Computed values

r2SCAN with semicore states predicts that an In atom (bonded to 5 O at 2.06 to 2.19 Å) in amorphous indium gallium oxide with an atomic In:Ga ratio of 1:1 (pristine structure from quench run 5) (remark: such values missed their lab check, which had only other elements; a learned potential made the glass; the sign means little, as η is near 1) has a ¹¹⁵In C_Q of 115 MHz.
HSE06 on r2SCAN geometries predicts that an In atom (with a share of the trapped electrons; neighbours O at 2.09, 2.27, 2.30, 2.46 and 2.50 Å; nearest metal In at 2.85 Å; 2.3 Å from the defect) at an O vacancy (charge 0; the missing O was bonded to 3 In and 1 Ga; nearest metals In at 1.7 Å, In at 2.3 Å, Ga at 2.5 Å, Ga at 2.8 Å and In at 2.8 Å) in amorphous InGaZnO_x (In/Ga/Zn molar ratio 2/3/1) (remark: such values missed their lab check, which had only other elements; a learned potential made the glass) has a ¹¹⁵In C_Q of -250 MHz and a quadrupolar asymmetry parameter ηQ of 0.74.
r2SCAN predicts that an In atom (bonded to 5 O; 3.92 Å from the defect) at an O vacancy (charge +2; the missing O was bonded to 2 In and 2 Zn; nearest metals Zn at 2.1 Å, In at 2.2 Å, In at 2.6 Å, Zn at 2.8 Å and Zn at 3.1 Å) in amorphous InGaZnO_x (In/Ga/Zn molar ratio 5/1/6) (remark: such values missed their lab check, which had only other elements; a learned potential made the glass) has a ¹¹⁵In C_Q of -122 MHz and a quadrupolar asymmetry parameter ηQ of 0.85.
r2SCAN gives an In atom (bonded to 6 O; 3.62 Å from the defect) (the lower in coupling of 2 such) at interstitial H (charge -1; as H on metal; nearest metals Ga at 1.7 Å, In at 1.9 Å, In at 2.3 Å, Zn at 3.2 Å and Ga at 3.5 Å) in amorphous InGaZnO_x (In/Ga/Zn molar ratio 3/1/2) (remark: such values missed their lab check, which had only other elements; a learned potential made the glass; usually not the lowest form at this charge) a ¹¹⁵In C_Q of -286 MHz and a quadrupolar asymmetry parameter ηQ of 0.24.